| formula | symmetry | case | functional | mean nearest-neighbor separation [Å] | z<sub>max</sub> − z<sub>min</sub> of the slab's atomic positions [Å] | minimum interatomic distance [Å] |
|---|---|---|---|---|---|---|
| Co1 Ge2 Zr3 | Pnma | (001) facet, thickness t = 5.2 Å | r2SCAN meta-GGA | 2.516 | 3.687 | 2.349 |